When GdNi4RhH7 in F-43m is calculated with r²SCAN, the Gd magnetic moment is 6.97 Bohr magnetons, the Ni magnetic moment is -0.27 Bohr magnetons and the Rh magnetic moment is 0.09 Bohr magnetons.
When hexagonal Ba$_3$Fe$_2$IrO$_9$ in P6$_3$mc is calculated with r²SCAN+U, the Ir magnetic moment is 1.13 Bohr magnetons.
We ran r²SCAN on orthorhombic KNpO$_3$ in Pnma and found that its Np magnetic moment is 1.74 Bohr magnetons.
When monoclinic Cu$_3$MnSe$_2$S$_2$ in C2 is calculated with r²SCAN, the Mn magnetic moment is 3.51 Bohr magnetons, the Se magnetic moment is -0.20 Bohr magnetons and the S magnetic moment is -0.16 Bohr magnetons.
When trigonal TlBaCeBr$_6$ in P$\bar{3}$1c is calculated with r²SCAN+U, the Ce magnetic moment is 1.01 Bohr magnetons.
We ran r²SCAN+rVV10 on CsMgPuTe3 in Cmcm and found that its Pu magnetic moment is 4.99 Bohr magnetons.
When CsCeSn2Br8 in P-1 is calculated with r²SCAN+U, the Ce magnetic moment is 1.01 Bohr magnetons.
We ran r²SCAN on tetragonal Cu$_3$NiS$_4$ in I$\bar{4}$2m and found that its Ni magnetic moment is 1.04 Bohr magnetons and its S magnetic moment is 0.06 Bohr magnetons.
When trigonal TlBiCoF$_6$ in P3 is calculated with r²SCAN+U, the Co magnetic moment is 2.64 Bohr magnetons.
We ran r²SCAN+U on CsCaNpBr6 in P-31c and found that its Np magnetic moment is 3.78 Bohr magnetons.
When Rh2Pt8Ag in C2/m is calculated with r²SCAN, the Rh magnetic moment is 0.96 Bohr magnetons.
When triclinic (NH$_4$)$_2$Mn(H$_2$P$_2$O$_7$)$_2$·2H$_2$O in P$\bar{1}$ is calculated with r²SCAN+U+rVV10, the Mn magnetic moment is 4.27 Bohr magnetons.
When Na₃Ac₃US₈ in R-3m, #166 is calculated with r²SCAN+rVV10, the U magnetic moment is 1.89 Bohr magnetons.
We ran r²SCAN+U+rVV10 on CsPbVBr₆ in C2, #5 and found that its V magnetic moment is 1.86 Bohr magnetons.
We ran r²SCAN+U on cubic Ca$_2$Fe$_2$O$_7$ in Fd$\bar{3}$m and found that its Fe magnetic moment is 3.03 Bohr magnetons.
When monoclinic Na$_2$CaPuBr$_8$ in P2/m is calculated with r²SCAN+U, the Pu magnetic moment is 4.05 Bohr magnetons.
When monoclinic Co$_2$PdPt$_8$ in C2/m is calculated with r²SCAN, the Co magnetic moment is 2.29 Bohr magnetons and the Pd magnetic moment is 0.17 Bohr magnetons.
When tetragonal Rb$_2$NaHgF$_6$ in I4/m is calculated with r²SCAN, the Hg magnetic moment is 0.34 Bohr magnetons.
We ran r²SCAN+rVV10 on triclinic C$_{18}$H$_{16}$CoN$_6$O$_2$S$_2$ in P$\bar{1}$ and found that its Co magnetic moment is 2.54 Bohr magnetons.
When Sr8PtGa2 in C2/m is calculated with r²SCAN+rVV10, the Ga magnetic moment is 0.07 Bohr magnetons.
When orthorhombic Ce$_4$N$_2$Se$_3$ in Pnma is calculated with r²SCAN, the N magnetic moment is -0.04 Bohr magnetons.
We ran r²SCAN on cubic LaCu$_3$Pd$_4$O$_{12}$ in Im$\bar{3}$ and found that its Cu magnetic moment is 0.55 Bohr magnetons, its Pd magnetic moment is 0.15 Bohr magnetons and its O magnetic moment is 0.08 Bohr magnetons.
When cubic Ba$_4$CaNb$_3$O$_{12}$ in Im$\bar{3}$m is calculated with r²SCAN, the Nb magnetic moment is 0.13 Bohr magnetons.
We ran r²SCAN on rhombohedral MnCr$_2$GeS$_6$ in R3 and found that its Mn magnetic moment is -4.12 Bohr magnetons.